Hf3AgC (Cmcm) by DFT-r2SCAN -> ωp 2.99 eV, root mean square (RMS) electron velocity on the Fermi surface 3.45 ×10⁵ m/s, figure of merit ρ0λ 19.7 ×10⁻¹⁶ Ω m², lowest plasma frequency ωp 2.38 eV, largest principal value of ωp 3.51 eV, ρ0λ along the best axis 14.9 ×10⁻¹⁶ Ω m²
TaFeCoAl (F-43m) by DFT-r2SCAN -> ωp 3.76 eV, root mean square (RMS) electron velocity on the Fermi surface 5.23 ×10⁵ m/s, figure of merit ρ0λ 18.5 ×10⁻¹⁶ Ω m²